tungsten (Im3̄m) by PBEsol + non-self-consistent spin-orbit coupling on rescaled r2SCAN geometries (remark: not checked against measurements) → bulk ballistic conductance per area at 300 K (along [1-21]) 0.858 ×10¹⁵ S/m²
IrAl (Pm3̄m) by PBEsol + non-self-consistent spin-orbit coupling on rescaled r2SCAN geometries (remark: not checked against measurements) → bulk ballistic conductance per area at 300 K (along [1-21]) 0.311 ×10¹⁵ S/m²
trimolybdenum silicide (Pm3̄n) by RPBE on rescaled r2SCAN geometries (remark: not checked against measurements) → bulk ballistic conductance per area at 300 K (along [010]) 0.804 ×10¹⁵ S/m²
silver (Fm3̄m) by r2SCAN meta-GGA (remark: not checked against measurements) → bulk ballistic conductance per area at 300 K (along [110]) 0.907 ×10¹⁵ S/m²
rhodium aluminide (Pm3̄m) by r2SCAN meta-GGA (remark: not checked against measurements) → bulk ballistic conductance per area at 300 K (along [111]) 0.418 ×10¹⁵ S/m²
molybdenum disilicide (I4/mmm) by PBEsol + non-self-consistent spin-orbit coupling on rescaled r2SCAN geometries (remark: not checked against measurements) → bulk ballistic conductance per area at 300 K (along [110]) 0.121 ×10¹⁵ S/m²
TaP (I41md) by r2SCAN meta-GGA (remark: not checked against measurements) → bulk ballistic conductance per area at 300 K (along [110]) 0.0540 ×10¹⁵ S/m²
ruthenium aluminide (Pm3̄m) by PBEsol + non-self-consistent spin-orbit coupling on rescaled r2SCAN geometries (remark: not checked against measurements) → bulk ballistic conductance per area at 300 K (along [111]) 1.36 ×10¹⁵ S/m²
dimolybdenum nitride (I4₁/amd) by RPBE on rescaled r2SCAN geometries (remark: not checked against measurements) → bulk ballistic conductance per area at 300 K (along [001]) 0.864 ×10¹⁵ S/m²
Au (Fm-3m) by r2SCAN meta-GGA (remark: not checked against measurements) → bulk ballistic conductance per area at 300 K (along [1-10]) 0.902 ×10¹⁵ S/m²
niobium disilicide (P6₂22) by RPBE on rescaled r2SCAN geometries (remark: not checked against measurements) → bulk ballistic conductance per area at 300 K (along [1-210]) 0.354 ×10¹⁵ S/m²
titanium aluminide (P4/mmm), indexed in the four-atom cell setting by RPBE on rescaled r2SCAN geometries (remark: not checked against measurements) → bulk ballistic conductance per area at 300 K (along [1-10]) 0.842 ×10¹⁵ S/m²
tungsten carbide (P6̄m2) by PBEsol on rescaled r2SCAN geometries (remark: not checked against measurements) → bulk ballistic conductance per area at 300 K (along [10-10]) 0.303 ×10¹⁵ S/m²
niobium (Im3̄m) by PBEsol + non-self-consistent spin-orbit coupling on rescaled r2SCAN geometries (remark: not checked against measurements) → bulk ballistic conductance per area at 300 K (along [111]) 1.92 ×10¹⁵ S/m²
Cu₃Al (Pmmn), axes labelled so that a is shorter than b by RPBE on rescaled r2SCAN geometries (remark: not checked against measurements) → bulk ballistic conductance per area at 300 K (along [010]) 0.953 ×10¹⁵ S/m²
platinum (Fm3̄m) by PBEsol + non-self-consistent spin-orbit coupling (remark: not checked against measurements) → bulk ballistic conductance per area at 300 K (along [011]) 1.76 ×10¹⁵ S/m²